First-principles data

IrCoFe6Ti8 (space group I4/mmm) by PET-OMat-S (machine-learned potential) → formation enthalpy -0.48 eV/atom
Sr3PbHf2O9 (space group P-3m1) by r²SCAN → formation enthalpy -3.10 eV/atom
SnSc8Ge3N2 (space group Amm2) by r2SCAN+SOC (remark: doubtful: it includes the strain energy of another functional's geometry) → formation enthalpy -1.21 eV/atom
Mn2C (space group Pnnm) by PET-OMat-S (machine-learned potential) → formation enthalpy -0.14 eV/atom
Pb3Cd2S3Te2 (space group R3m) by PET-MAD-S 1.6 (machine-learned potential) → formation enthalpy -0.58 eV/atom
In5BP3Sb3 (space group P3m1) by r²SCAN → formation enthalpy -0.09 eV/atom
AuCs2As (space group Cmcm) by HSE (remark: doubtful: it includes the strain energy of another functional's geometry) → formation enthalpy -0.54 eV/atom
GaInP2 (space group Pmm2) by HSE (remark: doubtful: it includes the strain energy of another functional's geometry) → formation enthalpy 0.21 eV/atom
NiPt6Co2 (space group Fmmm) by N12 (remark: doubtful: it includes the strain energy of another functional's geometry) → formation enthalpy -0.08 eV/atom
Al5P2AsSb2 (space group I-4m2) by r²SCAN → formation enthalpy -0.47 eV/atom
C7H5P (space group Pc) by optB88-vdW (remark: doubtful: it includes the strain energy of another functional's geometry) → formation enthalpy 0.20 eV/atom
GaNiIrFe (space group F-43m) by optB88-vdW (remark: doubtful: it includes the strain energy of another functional's geometry) → formation enthalpy -0.19 eV/atom
HgGeTe (space group P3m1) by DFT-LDA → formation enthalpy -0.02 eV/atom
ZnCa (space group Pm-3m) by DFT-LDA (remark: doubtful: it includes the strain energy of another functional's geometry) → formation enthalpy -0.21 eV/atom
GeAs4S7 (space group P-3m1) by vdW-DF3-opt1 → formation enthalpy -0.25 eV/atom
ScGa2B3N6 (space group P-62m) by PET-OMat-S+D3(BJ) (machine-learned potential) (remark: doubtful: it relaxed to a cell whose proportions differ from the given one's by over 8%) → formation enthalpy 0.15 eV/atom
CdTe2O5 (space group C2/c) by GGA-PBEsol → formation enthalpy -1.13 eV/atom
RuVHf2 (space group P4/mmm) by r²SCAN (remark: not the ground state) → formation enthalpy -0.43 eV/atom
Sr4PBiS (space group I4mm) by r²SCAN → formation enthalpy -1.35 eV/atom
LiO2Br (space group Cmcm) by MACE-MPA-0+D3(BJ) (machine-learned potential) → formation enthalpy -0.91 eV/atom
Al6NiRh3 (space group Amm2) by r²SCAN (remark: doubtful: it includes the strain energy of another functional's geometry) → formation enthalpy -0.82 eV/atom
Sr3Ru2O7 (space group I4/mmm) by MACE-MPA-0 (machine-learned potential) → formation enthalpy -2.09 eV/atom
Ti5In2N3 (space group R-3m) by PET-OMat-S (machine-learned potential) → formation enthalpy -1.24 eV/atom
CdAg2SiS3Te (space group Pc) by r²SCAN → formation enthalpy -0.47 eV/atom